Relaxed structures from a DFT study of a vacancy of Ge next to interstitial O in Ge (Fd-3m)

They can include metastable forms and reference structures, such as a clean host or a free molecule. Learned potentials proposed many of the starting structures, and made any amorphous part.

A periodic cell (Ge215O, charge -1, net moment 1 μB), relaxed in HSE06:
216
Lattice="-16.9712 0.0001 0 -0.0001 16.9732 0 0 0 -16.9735" pbc="T T T"
Ge -16.262 0.703 -16.272
Ge -10.586 0.696 -16.272
Ge -4.959 0.713 -16.266
Ge -13.409 3.488 -16.293
Ge -2.122 3.528 -16.266
Ge -7.778 3.555 -16.265
Ge -16.213 6.305 -16.291
Ge -10.623 6.383 -16.266
Ge -4.931 6.378 -16.256
Ge -7.777 9.196 -16.262
Ge -10.624 12.02 -16.262
Ge -4.918 12.003 -16.252
Ge -7.77 14.833 -16.264
Ge -13.429 14.865 -16.273
Ge -2.128 14.873 -16.273
Ge -16.221 12.042 -16.213
Ge -1.947 9.187 -16.092
Ge -13.576 9.277 -16.126
Ge -12.002 2.101 -14.856
Ge -6.374 2.128 -14.852
Ge -0.709 2.111 -14.854
Ge -14.82 4.88 -14.882
Ge -3.544 4.934 -14.851
Ge -9.2 4.969 -14.853
Ge -12.057 7.804 -14.87
Ge -12.031 13.446 -14.854
Ge -0.723 13.464 -14.868
Ge -14.85 16.267 -14.851
Ge -9.182 16.253 -14.852
Ge -3.547 16.273 -14.854
Ge -6.354 7.79 -14.845
Ge -9.204 10.604 -14.85
Ge -3.479 10.625 -14.811
Ge -6.351 13.42 -14.848
Ge -0.526 7.598 -14.67
Ge -15.127 10.561 -14.575
Ge -13.411 6.305 -13.488
Ge -13.489 12.042 -13.48
Ge -13.43 0.703 -13.439
Ge -7.779 0.705 -13.437
Ge -2.128 0.703 -13.435
Ge -16.264 3.519 -13.437
Ge -10.6 3.531 -13.445
Ge -4.958 3.53 -13.429
Ge -2.146 6.304 -13.387
Ge -7.779 6.377 -13.437
O -16.269 8.125 -13.433
Ge -10.634 9.197 -13.439
Ge -4.923 9.197 -13.436
Ge -7.779 12.012 -13.437
Ge -2.069 12.042 -13.397
Ge -10.608 14.849 -13.439
Ge -4.949 14.849 -13.435
Ge -16.264 14.853 -13.437
Ge -0.434 10.563 -12.296
Ge -15.032 7.599 -12.204
Ge -12.078 10.626 -12.064
Ge -14.848 2.111 -12.021
Ge -9.184 2.128 -12.023
Ge -3.556 2.101 -12.018
Ge -12.015 4.935 -12.023
Ge -0.738 4.88 -11.992
Ge -6.357 4.968 -12.022
Ge -9.204 7.79 -12.029
Ge -3.5 7.803 -12.005
Ge -6.353 10.604 -12.025
Ge -9.207 13.42 -12.026
Ge -3.526 13.445 -12.021
Ge -14.833 13.464 -12.008
Ge -12.01 16.273 -12.02
Ge -6.376 16.253 -12.023
Ge -0.707 16.267 -12.023
Ge -13.61 9.187 -10.783
Ge -1.982 9.275 -10.747
Ge -16.305 12.042 -10.661
Ge -16.266 0.703 -10.602
Ge -10.598 0.713 -10.608
Ge -4.971 0.696 -10.602
Ge -13.436 3.528 -10.608
Ge -2.148 3.488 -10.581
Ge -7.779 3.555 -10.609
Ge -16.315 6.304 -10.584
Ge -10.626 6.378 -10.618
Ge -4.935 6.383 -10.608
Ge -7.78 9.196 -10.613
Ge -10.639 12.003 -10.623
Ge -4.934 12.02 -10.613
Ge -7.788 14.833 -10.61
Ge -13.429 14.873 -10.601
Ge -2.128 14.865 -10.601
Ge -12.127 7.804 -9.299
Ge -14.891 10.625 -9.25
Ge -3.473 10.592 -9.257
Ge -12.018 2.121 -9.19
Ge -6.373 2.13 -9.192
Ge -0.712 2.101 -9.174
Ge -14.851 4.934 -9.186
Ge -9.204 4.968 -9.196
Ge -3.539 4.952 -9.191
Ge -6.36 7.786 -9.194
Ge -0.725 7.803 -9.23
Ge -9.21 10.605 -9.206
Ge -12.027 13.436 -9.199
Ge -6.364 13.423 -9.196
Ge -0.709 13.445 -9.204
Ge -14.847 16.273 -9.183
Ge -9.192 16.26 -9.195
Ge -3.546 16.268 -9.184
Ge -13.435 0.714 -7.77
Ge -7.781 0.706 -7.781
Ge -2.128 0.696 -7.758
Ge -16.272 3.53 -7.771
Ge -10.608 3.544 -7.78
Ge -4.955 3.541 -7.775
Ge -13.446 6.378 -7.798
Ge -7.781 6.375 -7.78
Ge -2.122 6.383 -7.795
Ge -16.266 9.197 -7.806
Ge -10.662 9.184 -7.835
Ge -4.919 9.206 -7.811
Ge -13.45 12.003 -7.811
Ge -7.786 12.012 -7.783
Ge -2.117 12.02 -7.796
Ge -16.266 14.849 -7.78
Ge -10.609 14.845 -7.781
Ge -4.954 14.841 -7.776
Ge -14.85 2.128 -6.356
Ge -9.195 2.123 -6.367
Ge -3.537 2.13 -6.356
Ge -12.024 4.968 -6.376
Ge -6.369 4.958 -6.361
Ge -0.708 4.968 -6.372
Ge -14.856 7.79 -6.376
Ge -9.216 7.79 -6.388
Ge -3.535 7.786 -6.369
Ge -12.033 10.605 -6.381
Ge -6.353 10.603 -6.376
Ge -0.706 10.604 -6.376
Ge -14.853 13.42 -6.379
Ge -9.193 13.433 -6.365
Ge -3.533 13.423 -6.366
Ge -12.023 16.26 -6.364
Ge -6.364 16.265 -6.365
Ge -0.708 16.253 -6.354
Ge -16.264 0.705 -4.95
Ge -10.608 0.706 -4.953
Ge -7.779 3.536 -4.95
Ge -13.437 3.555 -4.951
Ge -16.264 6.377 -4.95
Ge -10.608 6.375 -4.953
Ge -13.44 9.196 -4.952
Ge -7.779 9.194 -4.95
Ge -16.264 12.012 -4.95
Ge -10.61 12.013 -4.958
Ge -13.438 14.833 -4.96
Ge -7.779 14.849 -4.95
Ge -4.949 0.706 -4.948
Ge -2.121 3.555 -4.95
Ge -4.949 6.375 -4.948
Ge -2.117 9.196 -4.949
Ge -4.947 12.012 -4.943
Ge -2.12 14.833 -4.941
Ge -12.02 2.13 -3.545
Ge -6.363 2.122 -3.534
Ge -0.707 2.128 -3.545
Ge -14.849 4.969 -3.529
Ge -9.189 4.958 -3.54
Ge -3.534 4.968 -3.525
Ge -12.022 7.786 -3.532
Ge -6.341 7.79 -3.513
Ge -0.701 7.79 -3.525
Ge -14.852 10.604 -3.525
Ge -9.204 10.603 -3.525
Ge -3.524 10.605 -3.519
Ge -12.024 13.423 -3.535
Ge -6.364 13.433 -3.536
Ge -0.704 13.42 -3.522
Ge -14.85 16.253 -3.547
Ge -9.193 16.265 -3.536
Ge -3.535 16.259 -3.537
Ge -13.429 0.696 -2.142
Ge -7.777 0.706 -2.12
Ge -2.122 0.713 -2.131
Ge -16.257 3.531 -2.129
Ge -10.603 3.541 -2.126
Ge -4.95 3.544 -2.121
Ge -13.436 6.384 -2.106
Ge -7.777 6.375 -2.121
Ge -2.112 6.378 -2.103
Ge -16.263 9.197 -2.095
Ge -10.638 9.206 -2.09
Ge -4.895 9.184 -2.066
Ge -13.44 12.02 -2.105
Ge -7.772 12.013 -2.118
Ge -2.107 12.003 -2.09
Ge -16.263 14.849 -2.121
Ge -10.604 14.841 -2.125
Ge -4.948 14.845 -2.119
Ge -14.845 2.101 -0.727
Ge -9.184 2.13 -0.708
Ge -3.54 2.121 -0.711
Ge -0.707 4.935 -0.714
Ge -12.018 4.952 -0.71
Ge -6.354 4.968 -0.705
Ge -14.831 7.804 -0.671
Ge -9.197 7.786 -0.707
Ge -6.348 10.605 -0.695
Ge -0.666 10.626 -0.65
Ge -14.848 13.446 -0.698
Ge -9.194 13.423 -0.705
Ge -3.53 13.436 -0.702
Ge -12.012 16.269 -0.717
Ge -6.365 16.26 -0.706
Ge -0.71 16.273 -0.718
Ge -3.43 7.804 -0.602
Ge -12.085 10.592 -0.643

A periodic cell (Ge215O), relaxed in HSE06:
216
Lattice="-16.9712 0.0001 0 -0.0001 16.9732 0 0 0 -16.9735" pbc="T T T"
Ge -16.258 0.696 -16.288
Ge -10.606 0.708 -16.266
Ge -4.954 0.721 -16.286
Ge -13.431 3.542 -16.271
Ge -7.78 3.549 -16.269
Ge -2.114 3.545 -16.261
Ge -10.609 6.378 -16.264
Ge -16.272 12.015 -16.253
Ge -10.603 12.012 -16.266
Ge -13.431 14.842 -16.271
Ge -7.78 14.847 -16.269
Ge -2.126 14.857 -16.275
Ge -16.269 6.382 -16.241
Ge -4.937 6.373 -16.246
Ge -13.487 9.206 -16.215
Ge -7.72 9.183 -16.209
Ge -2.118 9.193 -16.242
Ge -4.947 11.999 -16.24
Ge -12.014 2.13 -14.853
Ge -6.373 2.121 -14.862
Ge -0.701 2.102 -14.874
Ge -14.848 4.948 -14.853
Ge -12.025 13.421 -14.852
Ge -6.364 13.436 -14.853
Ge -0.699 13.459 -14.859
Ge -14.839 16.269 -14.863
Ge -9.198 16.259 -14.852
Ge -3.539 16.287 -14.874
Ge -3.541 4.945 -14.836
Ge -9.186 4.969 -14.85
Ge -12.034 7.786 -14.845
Ge -0.726 7.775 -14.806
Ge -14.947 10.595 -14.755
Ge -9.182 10.601 -14.847
Ge -3.53 10.588 -14.805
Ge -6.256 7.791 -14.745
Ge -16.236 3.485 -13.466
Ge -2.163 12.095 -13.454
Ge -4.977 14.903 -13.465
Ge -13.413 0.696 -13.443
Ge -7.797 0.721 -13.442
Ge -2.121 0.708 -13.447
Ge -4.952 3.519 -13.44
Ge -10.611 3.559 -13.436
Ge -2.104 6.325 -13.398
Ge -13.461 6.383 -13.433
Ge -7.757 6.373 -13.426
Ge -10.606 9.193 -13.434
Ge -13.45 12.015 -13.429
Ge -7.752 11.999 -13.435
Ge -10.598 14.829 -13.436
Ge -16.258 14.869 -13.443
Ge -16.43 9.217 -13.272
Ge -4.745 9.133 -13.234
Ge -0.672 4.874 -12.058
Ge -3.565 13.517 -12.053
Ge -14.828 2.102 -12.029
Ge -9.198 2.142 -12.023
Ge -3.535 2.111 -12.023
Ge -6.347 4.945 -12.029
Ge -12.033 4.972 -12.022
Ge -14.896 7.775 -12.004
Ge -9.181 7.787 -12.019
Ge -12.03 10.6 -12.02
Ge -6.316 10.589 -12.019
Ge -9.178 13.414 -12.021
Ge -14.843 13.459 -12.03
Ge -12.003 16.257 -12.024
Ge -6.385 16.287 -12.027
Ge -0.703 16.278 -12.028
Ge -0.895 10.781 -11.836
Ge -3.213 7.716 -11.701
Ge -4.966 12.095 -10.651
Ge -16.254 0.708 -10.609
Ge -10.606 0.717 -10.609
Ge -4.959 0.708 -10.609
Ge -13.441 3.545 -10.616
Ge -7.772 3.545 -10.602
Ge -2.121 3.521 -10.609
Ge -16.303 6.324 -10.626
Ge -4.91 6.325 -10.592
Ge -10.607 6.378 -10.609
Ge -13.46 9.193 -10.612
Ge -7.753 9.193 -10.606
O -2.123 10.166 -10.611
Ge -10.606 12.009 -10.609
Ge -16.248 12.094 -10.567
Ge -13.427 14.858 -10.603
Ge -7.786 14.858 -10.614
Ge -2.121 14.877 -10.609
Ge -1.029 7.716 -9.517
Ge -3.348 10.781 -9.383
Ge -12.015 2.142 -9.195
Ge -6.386 2.102 -9.189
Ge -0.706 2.111 -9.194
Ge -14.866 4.944 -9.189
Ge -3.569 4.874 -9.16
Ge -9.18 4.972 -9.196
Ge -12.032 7.787 -9.199
Ge -6.318 7.775 -9.214
Ge -14.897 10.589 -9.2
Ge -9.183 10.6 -9.198
Ge -12.035 13.414 -9.197
Ge -6.37 13.459 -9.186
Ge -0.678 13.516 -9.166
Ge -14.828 16.287 -9.19
Ge -9.21 16.257 -9.193
Ge -3.54 16.278 -9.19
Ge -16.468 9.134 -7.984
Ge -4.784 9.217 -7.946
Ge -13.415 0.721 -7.776
Ge -7.8 0.696 -7.775
Ge -2.121 0.708 -7.771
Ge -16.261 3.519 -7.778
Ge -4.978 3.484 -7.752
Ge -10.602 3.559 -7.782
Ge -2.138 6.324 -7.819
Ge -13.456 6.374 -7.792
Ge -7.752 6.382 -7.785
Ge -10.607 9.193 -7.784
Ge -13.461 11.999 -7.783
Ge -7.764 12.015 -7.788
Ge -2.079 12.094 -7.765
Ge -10.615 14.829 -7.781
Ge -16.236 14.903 -7.753
Ge -4.955 14.868 -7.775
Ge -14.957 7.792 -6.473
Ge -6.266 10.595 -6.463
Ge -14.839 2.12 -6.356
Ge -9.199 2.131 -6.365
Ge -6.365 4.949 -6.364
Ge -0.701 4.944 -6.382
Ge -12.027 4.969 -6.368
Ge -9.18 7.786 -6.373
Ge -3.515 7.775 -6.412
Ge -12.031 10.601 -6.371
Ge -0.712 10.589 -6.413
Ge -14.849 13.436 -6.366
Ge -9.188 13.421 -6.366
Ge -3.542 13.459 -6.359
Ge -12.016 16.259 -6.365
Ge -6.375 16.269 -6.355
Ge -3.54 2.102 -6.344
Ge -0.703 16.287 -6.344
Ge -10.607 0.708 -4.952
Ge -2.128 3.545 -4.957
Ge -16.275 6.374 -4.972
Ge -10.604 6.378 -4.954
Ge -4.944 6.383 -4.977
Ge -13.493 9.183 -5.009
Ge -7.726 9.206 -5.003
Ge -2.124 9.193 -4.976
Ge -16.266 11.999 -4.977
Ge -10.61 12.012 -4.952
Ge -4.941 12.016 -4.966
Ge -16.259 0.721 -4.932
Ge -4.954 0.695 -4.93
Ge -13.433 3.549 -4.949
Ge -7.782 3.542 -4.947
Ge -13.433 14.847 -4.949
Ge -7.782 14.843 -4.947
Ge -2.115 14.858 -4.943
Ge -12.045 7.788 -3.561
Ge -9.171 10.6 -3.558
Ge -0.709 13.414 -3.551
Ge -12.022 2.124 -3.538
Ge -6.365 2.13 -3.53
Ge -0.707 2.142 -3.531
Ge -14.852 4.969 -3.543
Ge -9.196 4.958 -3.533
Ge -3.534 4.972 -3.549
Ge -6.356 7.786 -3.549
Ge -0.711 7.787 -3.548
Ge -14.855 10.601 -3.547
Ge -3.532 10.6 -3.546
Ge -12.018 13.432 -3.534
Ge -6.363 13.421 -3.541
Ge -14.849 16.259 -3.531
Ge -9.192 16.267 -3.537
Ge -3.536 16.257 -3.519
Ge -13.436 0.708 -2.123
Ge -7.777 0.708 -2.121
Ge -2.121 0.717 -2.122
Ge -10.606 3.538 -2.122
Ge -16.266 3.559 -2.117
Ge -4.947 3.559 -2.127
Ge -13.438 6.378 -2.119
Ge -7.775 6.377 -2.125
Ge -2.121 6.378 -2.122
Ge -16.268 9.193 -2.123
Ge -10.606 9.194 -2.122
Ge -4.945 9.193 -2.122
Ge -13.436 12.012 -2.126
Ge -7.777 12.012 -2.118
Ge -2.121 12.009 -2.122
Ge -16.265 14.829 -2.131
Ge -4.948 14.828 -2.113
Ge -10.607 14.852 -2.122
Ge -14.848 2.13 -0.715
Ge -9.191 2.124 -0.706
Ge -3.535 2.142 -0.713
Ge -12.017 4.958 -0.711
Ge -6.361 4.969 -0.701
Ge -0.708 4.972 -0.696
Ge -14.857 7.786 -0.695
Ge -9.168 7.788 -0.684
Ge -3.531 7.787 -0.697
Ge -12.042 10.6 -0.686
Ge -6.358 10.601 -0.697
Ge -0.71 10.6 -0.699
Ge -14.85 13.421 -0.703
Ge -9.195 13.432 -0.71
Ge -3.533 13.413 -0.693
Ge -12.021 16.267 -0.708
Ge -6.364 16.259 -0.713
Ge -0.706 16.257 -0.725

A periodic cell (Ge215O, charge -1, net moment 1 μB), relaxed in HSE06:
216
Lattice="-16.9712 0.0001 0 -0.0001 16.9732 0 0 0 -16.9735" pbc="T T T"
Ge -16.264 0.7 -16.275
Ge -10.609 0.707 -16.265
Ge -4.957 0.717 -16.287
Ge -13.438 3.542 -16.264
Ge -7.782 3.546 -16.27
Ge -2.123 3.537 -16.265
Ge -10.614 6.374 -16.263
Ge -4.946 6.366 -16.25
Ge -10.609 12.012 -16.265
Ge -4.95 12.003 -16.251
Ge -13.436 14.843 -16.266
Ge -7.783 14.845 -16.271
Ge -2.129 14.855 -16.274
Ge -16.279 6.383 -16.234
Ge -13.491 9.202 -16.211
Ge -7.748 9.18 -16.235
Ge -2.123 9.19 -16.239
Ge -16.274 12.009 -16.248
Ge -12.021 2.127 -14.85
Ge -6.374 2.118 -14.862
Ge -0.705 2.114 -14.863
Ge -9.189 10.6 -14.851
Ge -6.367 13.434 -14.855
Ge -0.708 13.451 -14.858
Ge -14.846 16.265 -14.855
Ge -9.202 16.256 -14.853
Ge -3.541 16.286 -14.872
Ge -3.538 4.941 -14.842
Ge -14.856 4.951 -14.846
Ge -9.192 4.963 -14.849
Ge -12.038 7.781 -14.84
Ge -6.301 7.794 -14.788
Ge -0.749 7.76 -14.795
Ge -3.555 10.582 -14.816
Ge -12.032 13.418 -14.85
Ge -14.955 10.583 -14.746
Ge -2.173 12.081 -13.462
Ge -4.977 14.898 -13.464
Ge -13.426 0.7 -13.438
Ge -7.8 0.717 -13.444
Ge -2.124 0.71 -13.443
Ge -16.257 3.513 -13.444
Ge -4.957 3.521 -13.444
Ge -10.616 3.553 -13.435
Ge -2.164 6.345 -13.384
Ge -13.468 6.383 -13.423
Ge -7.762 6.366 -13.433
Ge -10.608 9.19 -13.433
Ge -13.454 12.009 -13.427
Ge -7.763 12.003 -13.437
Ge -10.608 14.831 -13.436
Ge -16.264 14.858 -13.437
Ge -4.81 9.109 -13.297
Ge -16.439 9.199 -13.263
Ge -3.566 13.507 -12.053
Ge -14.839 2.114 -12.025
Ge -9.204 2.133 -12.023
Ge -3.536 2.12 -12.023
Ge -6.354 4.941 -12.025
Ge -0.692 4.923 -12.039
Ge -12.035 4.967 -12.019
Ge -14.906 7.761 -11.982
Ge -9.182 7.782 -12.021
Ge -12.032 10.596 -12.016
Ge -6.328 10.582 -12.042
Ge -9.186 13.418 -12.024
Ge -14.843 13.452 -12.022
Ge -12.012 16.259 -12.023
Ge -6.384 16.286 -12.028
Ge -0.706 16.275 -12.025
Ge -0.889 10.788 -11.841
Ge -3.259 7.826 -11.747
Ge -4.897 6.345 -10.651
Ge -4.974 12.081 -10.66
Ge -16.258 0.71 -10.606
Ge -10.607 0.708 -10.608
Ge -4.956 0.71 -10.611
Ge -13.436 3.537 -10.607
Ge -7.778 3.537 -10.61
Ge -2.121 3.534 -10.608
Ge -16.317 6.344 -10.568
Ge -10.607 6.374 -10.608
Ge -13.462 9.19 -10.607
Ge -7.752 9.19 -10.61
O -2.117 10.261 -10.604
Ge -10.607 12.009 -10.608
Ge -16.239 12.082 -10.558
Ge -13.428 14.856 -10.601
Ge -7.786 14.855 -10.616
Ge -2.122 14.868 -10.608
Ge -0.98 7.823 -9.467
Ge -3.354 10.788 -9.375
Ge -12.01 2.133 -9.194
Ge -6.376 2.114 -9.191
Ge -0.707 2.119 -9.194
Ge -14.86 4.941 -9.192
Ge -3.552 4.923 -9.179
Ge -9.179 4.967 -9.197
Ge -12.032 7.782 -9.196
Ge -6.308 7.761 -9.235
Ge -14.886 10.583 -9.176
Ge -9.182 10.596 -9.201
Ge -12.029 13.418 -9.193
Ge -6.371 13.451 -9.194
Ge -0.677 13.506 -9.163
Ge -14.83 16.286 -9.189
Ge -9.202 16.258 -9.194
Ge -3.538 16.275 -9.192
Ge -4.775 9.199 -7.954
Ge -16.403 9.111 -7.919
Ge -13.415 0.717 -7.773
Ge -7.788 0.7 -7.779
Ge -2.119 0.71 -7.773
Ge -16.257 3.522 -7.773
Ge -4.957 3.513 -7.773
Ge -10.598 3.554 -7.782
Ge -2.081 6.344 -7.832
Ge -13.452 6.366 -7.784
Ge -7.746 6.383 -7.794
Ge -10.606 9.19 -7.784
Ge -13.451 12.003 -7.779
Ge -7.76 12.009 -7.789
Ge -2.071 12.082 -7.755
Ge -10.607 14.831 -7.781
Ge -16.237 14.898 -7.752
Ge -4.95 14.858 -7.779
Ge -6.259 10.582 -6.47
Ge -14.84 2.118 -6.355
Ge -9.193 2.127 -6.366
Ge -3.538 2.114 -6.354
Ge -0.705 4.941 -6.375
Ge -12.022 4.963 -6.368
Ge -6.359 4.95 -6.371
Ge -14.913 7.794 -6.428
Ge -9.176 7.781 -6.377
Ge -3.495 7.761 -6.421
Ge -12.025 10.6 -6.366
Ge -0.689 10.583 -6.401
Ge -14.847 13.435 -6.362
Ge -9.182 13.418 -6.367
Ge -3.535 13.452 -6.358
Ge -12.013 16.256 -6.364
Ge -6.368 16.265 -6.361
Ge -0.703 16.286 -6.345
Ge -10.605 0.707 -4.952
Ge -7.776 3.542 -4.953
Ge -2.12 3.537 -4.951
Ge -16.268 6.366 -4.967
Ge -10.6 6.374 -4.954
Ge -4.935 6.383 -4.983
Ge -13.467 9.18 -4.982
Ge -7.723 9.202 -5.006
Ge -2.12 9.19 -4.977
Ge -16.264 12.003 -4.966
Ge -10.605 12.012 -4.952
Ge -4.94 12.009 -4.969
Ge -7.778 14.843 -4.951
Ge -16.258 0.717 -4.93
Ge -4.95 0.7 -4.941
Ge -13.432 3.546 -4.947
Ge -13.431 14.845 -4.946
Ge -2.114 14.856 -4.942
Ge -3.532 4.967 -3.55
Ge -6.352 7.781 -3.553
Ge -9.17 10.596 -3.559
Ge -12.021 2.122 -3.536
Ge -6.363 2.127 -3.536
Ge -0.707 2.133 -3.525
Ge -14.852 4.963 -3.537
Ge -9.193 4.953 -3.536
Ge -12.033 7.783 -3.548
Ge -0.709 7.782 -3.547
Ge -14.851 10.6 -3.54
Ge -3.529 10.596 -3.547
Ge -12.017 13.428 -3.532
Ge -6.362 13.418 -3.547
Ge -0.706 13.418 -3.543
Ge -14.849 16.256 -3.527
Ge -9.191 16.264 -3.538
Ge -3.536 16.259 -3.527
Ge -13.437 0.707 -2.119
Ge -7.777 0.707 -2.124
Ge -2.122 0.708 -2.121
Ge -10.607 3.537 -2.122
Ge -16.266 3.554 -2.112
Ge -4.948 3.553 -2.131
Ge -13.439 6.374 -2.114
Ge -7.775 6.374 -2.129
Ge -2.122 6.374 -2.122
Ge -16.269 9.19 -2.12
Ge -10.607 9.192 -2.122
Ge -4.946 9.19 -2.123
Ge -13.437 12.012 -2.12
Ge -7.778 12.012 -2.124
Ge -2.122 12.009 -2.122
Ge -16.265 14.831 -2.121
Ge -4.949 14.831 -2.122
Ge -10.607 14.85 -2.122
Ge -14.851 2.127 -0.708
Ge -9.193 2.122 -0.707
Ge -3.536 2.133 -0.718
Ge -12.022 4.953 -0.707
Ge -6.362 4.963 -0.706
Ge -0.711 4.967 -0.693
Ge -14.862 7.781 -0.69
Ge -9.181 7.783 -0.696
Ge -3.534 7.782 -0.696
Ge -12.045 10.596 -0.684
Ge -6.364 10.6 -0.703
Ge -0.714 10.596 -0.696
Ge -14.852 13.418 -0.696
Ge -9.197 13.428 -0.711
Ge -3.537 13.418 -0.7
Ge -12.023 16.264 -0.705
Ge -6.366 16.256 -0.716
Ge -0.707 16.258 -0.716
